Relaxed structures from a DFT study of an extra Cl atom in amorphous Ta36Si14N50

They can include metastable forms, forms that only their symmetry keeps from distorting, and reference structures, such as a clean host or a free molecule. Many lattices were held, and may come from another functional. Learned potentials proposed many of the starting structures, and made any amorphous part.

A cell of the glass with one added Cl atom (1 Cl, 56 N, 16 Si and 40 Ta atoms), relaxed in r2SCAN:
113
Lattice="11.0577 0.0484 -0.0249 0.0486 11.1863 -0.1734 -0.0242 -0.1724 11.2624" pbc="T T T"
Ta 2.821 10.56 -0.142
Si 7.646 10.606 -0.127
N 4.155 5.961 0.084
N 10.196 1.571 0.158
N 7.985 6.118 0.158
N 1.903 1.275 0.348
Ta 10.268 10.487 0.327
Ta 5.966 1.596 0.368
N 1.765 4.102 0.418
Ta 9.716 7.367 0.454
N 3.722 8.712 0.64
N 7.243 3.204 0.826
N 1.226 9.701 0.882
Si 2.554 2.737 1.114
N 4.291 2.692 1.133
Si 8.015 4.716 1.167
Ta 5.313 10.15 1.21
N 9.634 4.048 1.534
Ta 4.601 7.053 1.699
Ta 8.867 1.934 1.841
N 6.247 8.277 1.756
N 9.96 8.98 1.898
N 3.476 10.906 2.006
Ta 5.351 4.104 2.175
Ta 7.908 9.437 2.212
Ta 2.506 8.843 2.295
Ta 1.442 0.328 2.443
N 7.056 5.265 2.54
Si 6.762 0.643 2.644
N 3.944 5.344 2.702
N 9.742 6.481 2.711
N 2.332 2.281 2.777
N 1.202 7.404 2.782
Si 10.263 10.823 2.772
Ta 4.403 1.35 3.045
Si 10.238 4.856 2.971
N 10.616 1.599 3.059
Si 10.64 7.9 3.083
N 0.763 4.513 3.687
Ta 2.269 5.944 3.663
Si 5.876 8.492 3.677
N 8.085 2.534 3.855
N 5.172 3.306 3.939
N 7.731 8.116 3.852
Ta 7.97 6.079 4.074
Ta 0.945 2.409 4.334
N 1.735 0.514 4.549
N 10.401 8.675 4.584
Ta 9.237 1.027 4.712
Cl 2.894 9.105 4.683
Si 8.88 3.779 4.811
N 4.511 0.885 5.082
Ta 6.396 2.022 5.195
Si 4.953 4.473 5.185
N 6.27 5.649 5.199
Ta 0.398 10.367 5.162
N 7.392 0.105 5.3
N 3.661 5.56 5.336
Ta 8.428 9.418 5.381
N 1.319 6.52 5.476
N 10.214 2.86 5.554
Ta 5.594 10.618 5.926
Ta 0.51 4.544 6.061
N 6.527 8.729 6.067
N 1.813 2.738 6.206
Ta 5.348 7.174 6.193
N 9.762 11.021 6.162
Ta 10.842 7.718 6.334
Ta 2.696 0.887 6.356
N 5.323 3.457 6.544
Si 2.643 6.207 6.547
Ta 7.265 4.513 6.771
N 7.888 2.614 7.022
Si 9.484 5.67 7.013
N 1.317 10.828 7.029
N 9.133 8.468 7.091
N 3.986 10.51 7.112
N 3.568 7.491 7.179
Ta 7.984 0.634 7.396
N 1.836 5.14 7.587
Ta 2.524 9.207 7.581
Ta 9.79 3.136 7.905
Ta 7.35 8.825 8.035
Ta 10.463 10.193 7.997
N 6.478 10.71 7.965
N 3.531 1.81 8.131
N 0.694 8.1 8.067
Ta 1.957 3.222 8.265
Si 6.337 6.462 8.427
Ta 5.083 3.407 8.577
N 9.451 0.86 8.708
N 6.541 4.78 8.932
Ta 0.336 5.945 8.873
Ta 4.791 0.434 8.95
N 0.53 2.339 9.348
N 3.461 4.099 9.425
Ta 8.578 5.438 9.407
N 5.687 7.813 9.368
N 6.052 1.934 9.518
N 2.905 9.253 9.452
N 8.931 3.481 9.84
Si 9.169 8.723 9.849
N 0.532 10.593 9.846
N 2.001 6.568 10.147
Ta 0.939 8.502 10.079
Ta 3.906 7.539 10.239
Ta 8.352 1.657 10.327
Si 0.535 1.04 10.482
N 10.454 5.629 10.644
Si 2.711 5.031 10.691
N 4.638 -0.061 10.849
Ta 10.837 3.746 10.802
Ta 7 7.772 11.024

A cell of the glass with one added Cl atom (1 Cl, 56 N, 16 Si and 40 Ta atoms), relaxed in r2SCAN:
113
Lattice="10.9999 0.1486 -0.1137 0.1466 11.0751 -0.1838 -0.1111 -0.1854 11.3589" pbc="T T T"
N 8.357 6.037 -0.055
Si 10.189 2.515 0.025
N 5.044 2.13 0.211
N 7.62 0.535 0.319
N 0.885 2.577 0.346
N 9.63 9.642 0.282
Si 2.094 3.825 0.361
N 4.559 5.17 0.384
N 1.436 5.391 0.392
Ta 0.559 8.772 0.603
Ta 5.838 9.091 0.704
Ta 8.696 7.834 0.832
N 2.803 0.512 1.081
Si 6.302 1.284 1.079
Ta 8.236 4.234 1.096
Ta 3.535 6.875 1.17
Ta 9.552 0.343 1.532
N 9.391 2.466 1.543
N 4.127 8.714 1.608
Ta 5.049 3.899 1.77
N 5.644 11.077 1.83
N 2.94 3.45 1.894
N 6.662 5.288 1.883
N 1.732 7.693 1.852
N 9.76 4.929 1.989
N 6.793 2.663 2.059
Ta 0.306 6.065 2.099
N 7.334 8.859 2.087
Ta 1.624 1.94 2.411
N 9.985 7.72 2.356
Ta 3.721 10.415 2.505
Si 0.619 10.388 2.82
N 8.121 0.378 2.958
Ta 6.912 6.997 2.974
Ta 10.396 3.395 3.171
N 1.895 0.212 3.498
Si 4.519 5.867 3.475
Ta 6.645 10.266 3.471
Si 7.404 1.937 3.557
Ta 2.483 4.248 3.897
Ta 2.251 7.171 3.859
N 2.99 9.037 4.064
N 5.962 8.479 4.235
N 8.974 2.335 4.327
N 4.682 10.904 4.269
Ta 9.578 11.092 4.289
N 1.132 2.602 4.355
Ta 9.998 7.952 4.407
N 0.183 9.627 4.361
N 3.883 2.486 4.625
Si 0.23 5.522 4.62
N 8.168 6.688 4.557
N 8.406 9.555 4.745
Ta 2.773 0.901 5.259
Si 5.996 4.24 5.334
Ta 5.635 1.434 5.351
Ta 4.452 9.003 5.493
Ta 1.485 9.115 5.822
Ta 4.038 6.072 5.878
Ta 7.346 8.067 5.861
Si 8.995 2.315 6.049
N 2.7 7.575 6.098
Ta 9.139 5.679 6.228
Ta 0.8 3.515 6.252
N 10.001 0.912 6.364
N 2.508 4.761 6.36
N 5.975 10.508 6.442
N 7.441 1.759 6.495
N 7.216 4.652 6.532
Ta 7.97 10.745 6.523
Ta 3.898 3.311 6.552
N 5.45 7.42 6.615
N 3.057 10.414 6.587
N 9.737 3.704 6.703
N 2.127 2.033 6.789
Ta 1.282 6.327 7.084
Ta 9.844 8.383 7.345
N 8.024 7.034 7.507
N 0.509 9.574 7.549
N 10.414 6.472 7.74
Si 10.527 0.16 7.846
Ta 4.449 0.388 7.811
Ta 6.382 2.965 7.755
Ta 6.203 5.947 7.884
N 9.203 10.449 8.188
N 4.338 2.484 8.384
N 0.809 3.659 8.467
Ta 2.2 9.89 8.748
Ta 2.126 2.224 8.837
Ta 9.956 4.034 8.79
N 0.657 0.791 8.956
N 3.571 8.417 9.031
Cl 6.56 0.834 9.097
N 1.781 6.338 9.094
Si 4.997 9.376 9.196
N 4.708 5.844 9.356
Ta 8.928 6.45 9.363
Si 7.434 4.132 9.674
N 2.962 0.548 9.769
Si 3.321 6.894 9.81
Si 6.982 8.245 9.832
Ta 4.773 3.856 9.97
Ta 8.575 10.399 10.199
N 2.855 3.385 10.299
Si 0.587 5.835 10.284
N 1.31 9.299 10.382
N 9.09 3.424 10.508
N 4.969 10.21 10.732
N 10.031 0.687 10.879
N 10.501 7.168 10.87
Ta 1.074 0.241 11.088
Si 3.918 0.552 11.22
Ta 6.186 6.06 11.167
